Simulation summary

Within PBEsol, KAuO2 [Cmcm] (+0.75% biaxial strain in the (001) plane) (remark: without LO-TO splitting) is found to have a maximum zone-center phonon frequency (no LO-TO splitting) of 602 cm⁻¹.
MoSi [P4/nmm] was studied in PET-OMAD-S (machine-learned potential) (remark: without LO-TO splitting), where its maximum zone-center phonon frequency (no LO-TO splitting) equals 363 cm⁻¹.
Within r²SCAN, tetragonal magnesium mercury zinc telluride MgHg2ZnTe4 [P-4m2] (remark: without LO-TO splitting) is found to have a maximum zone-center phonon frequency (no LO-TO splitting) of 270 cm⁻¹.
Within PBEsol, Rb3KI4 [Cmmm] (-2% biaxial strain in the (001) plane) (remark: without LO-TO splitting) is found to have a maximum zone-center phonon frequency (no LO-TO splitting) of 110 cm⁻¹.
cubic rubidium potassium phosphide RbK2P [Fm-3m] was studied in MACE-MPA-0 (machine-learned potential) (remark: without LO-TO splitting), where its maximum zone-center phonon frequency (no LO-TO splitting) equals 150 cm⁻¹.
rhombohedral mercury aluminum bismuth oxide Hg2AlBiO6 [R3] was studied in r²SCAN (remark: without LO-TO splitting), where its maximum zone-center phonon frequency (no LO-TO splitting) equals 597 cm⁻¹.
monoclinic silver titanium fluoride Ag3TiF7 [Cm] (at the lattice parameters of Ag3HfF7) was studied in r²SCAN (remark: without LO-TO splitting), where its maximum zone-center phonon frequency (no LO-TO splitting) equals 544 cm⁻¹.
Within PBEsol, tetragonal Mg4RhCu intermetallic [I422] ([110], [001] shear strain component = +4.5%) (remark: without LO-TO splitting) is found to have a maximum zone-center phonon frequency (no LO-TO splitting) of 298 cm⁻¹.